When HfZrRe2Si2 (Amm2, no. 38) (under uniaxial strain of -1.5% in the [100] direction) is calculated with PBE, the atomic volume is 16 Å³ per atom.
We ran PBEsol on YLuTa2O8 (C2, no. 5) (under uniaxial strain of +3% in the [010] direction) and found that its atomic volume is 12 Å³ per atom.